DFT results

CHNH2_ad → CHNH_ad + H_ad on PtSi (011) (Si-terminated, axes b < a < c) | RPBE//rev-vdW-DF2 (remark: not checked against measurements) | reaction energy (each species adsorbed separately): -0.10 eV
8-formula-unit BaTiO3 perovskite supercell with 1 Ca substituted for Ba, stress-free, space group R3m, pseudocubic axes a ≤ b ≤ c, single domain at 0 K and fixed strain | r2SCAN+rVV10 with PBEsol's Born charges and ε∞ (remark: this method missed its lab check; functionals give different space groups; seems to include a switch that may be irreversible; the cell is polar, so this may be a frozen ferroelectric's response) | permittivity between fields of ±1 MV/cm (along b): 304 | polarization induced by 1 MV/cm (along b, in the stiffer sense): 4.99 μC/cm² | energy density stored at 1 MV/cm (along b, in the stiffer sense): 2.35 J/cm³ | polarization induced by 1 MV/cm (along b, in the softer sense): 48.70 μC/cm² | energy density stored at 1 MV/cm (along b, in the softer sense): 7.07 J/cm³